[PBEsol (partly with r2SCAN force constants) + T-matrix and Boltzmann transport] 4H-carborundum, hydrogen substitutional on carbon (H(C)), polytype 4H, site C(k), defect charge -1, H off-site after relaxation, free-carrier scattering excluded, 1E20 defects/cm3 (remark: the same calculation in r2SCAN missed its lab check on dopants that give free carriers; the defect's scattering is probably a little low; from a small supercell, whose images affect the defect strongly; rough, as a distortion around the defect is nearly unstable): average phonon-defect scattering rate at 2 THz due to force-constant changes only = 13 ns⁻¹, average phonon-defect scattering rate at 3 THz due to force-constant changes only = 460 ns⁻¹, average phonon-defect scattering rate at 4 THz due to force-constant changes only = 210 ns⁻¹, average phonon-defect scattering rate at 6 THz due to force-constant changes only = 130 ns⁻¹, average phonon-defect scattering rate at 8 THz due to force-constant changes only = 130 ns⁻¹, average phonon-defect scattering rate at 12 THz due to force-constant changes only = 130 ns⁻¹
[HSE06 (partly with r2SCAN force constants) + T-matrix and Boltzmann transport] aluminium nitride, chromium substitutional on aluminum (Cr(Al)), q = -1, S = 4/2, without phonon–carrier scattering, n_def = 1×10²⁰ cm⁻³ (remark: the same calculation in r2SCAN missed its lab check on dopants that give free carriers; the defect's scattering is probably a little low; leaves out scattering by the defect's spin or reorientation): average phonon-defect scattering rate at 2 THz due to force-constant changes only = 1.1 ns⁻¹, average phonon-defect scattering rate at 3 THz due to force-constant changes only = 7.0 ns⁻¹, average phonon-defect scattering rate at 4 THz due to force-constant changes only = 39 ns⁻¹, average phonon-defect scattering rate at 6 THz due to force-constant changes only = 170 ns⁻¹, average phonon-defect scattering rate at 8 THz due to force-constant changes only = 96 ns⁻¹, average phonon-defect scattering rate at 12 THz due to force-constant changes only = 85 ns⁻¹
[PBEsol (partly with r2SCAN force constants) + T-matrix and Boltzmann transport] zinc-blende GaAs in F-43m, interstitial Mn, charge +2, 5 unpaired electrons, no free-carrier scattering, 1e20 defects/cm³ (remark: the same calculation in r2SCAN missed its lab check on dopants that give free carriers; the defect's scattering is probably a little low; leaves out scattering by the defect's spin or reorientation): average phonon-defect scattering rate at 0.5 THz due to force-constant changes only = 0.0040 ns⁻¹, average phonon-defect scattering rate at 1 THz due to force-constant changes only = 0.090 ns⁻¹, average phonon-defect scattering rate at 1.5 THz due to force-constant changes only = 2.5 ns⁻¹, average phonon-defect scattering rate at 2 THz due to force-constant changes only = 28 ns⁻¹, average phonon-defect scattering rate at 3 THz due to force-constant changes only = 41 ns⁻¹, average phonon-defect scattering rate at 4 THz due to force-constant changes only = 66 ns⁻¹
[PBEsol (partly with r2SCAN force constants) + T-matrix and Boltzmann transport] rhombohedral IGZO in R3m, gold substitutional on indium (Au(In)), ordered host, 1×10²⁰ defects per cm³ in charge state 0 (remark: the same calculation in r2SCAN missed its lab check; the real, disordered material conducts heat much less well): average phonon-defect scattering rate at 0.5 THz due to force-constant changes only = 0.023 ns⁻¹, average phonon-defect scattering rate at 1 THz due to force-constant changes only = 0.32 ns⁻¹, average phonon-defect scattering rate at 1.5 THz due to force-constant changes only = 1.7 ns⁻¹, average phonon-defect scattering rate at 2 THz due to force-constant changes only = 3.2 ns⁻¹, average phonon-defect scattering rate at 3 THz due to force-constant changes only = 28 ns⁻¹, average phonon-defect scattering rate at 4 THz due to force-constant changes only = 52 ns⁻¹
[r2SCAN + T-matrix and Boltzmann transport] germanium, platinum interstitial defect (Ptᵢ), neutral point defects, number density 1·10²⁰ cm⁻³ (remark: this method missed its lab check): average phonon-defect scattering rate at 0.5 THz due to force-constant changes only = 0.023 ns⁻¹, average phonon-defect scattering rate at 1 THz due to force-constant changes only = 0.52 ns⁻¹, average phonon-defect scattering rate at 1.5 THz due to force-constant changes only = 53 ns⁻¹, average phonon-defect scattering rate at 2 THz due to force-constant changes only = 63 ns⁻¹, average phonon-defect scattering rate at 3 THz due to force-constant changes only = 100 ns⁻¹, average phonon-defect scattering rate at 4 THz due to force-constant changes only = 58 ns⁻¹
[PBEsol (partly with r2SCAN force constants) + T-matrix and Boltzmann transport] β-Ga2O3 in C2/m, Ce on Ga's site, octahedral Ga site, charge +1, no free-carrier scattering, 1e20 defects/cm³ (remark: the same calculation in r2SCAN missed its lab check on dopants that give free carriers; the defect's scattering is probably a little low; the longest shear waves are probably too slow): average phonon-defect scattering rate at 1 THz due to force-constant changes only = 0.85 ns⁻¹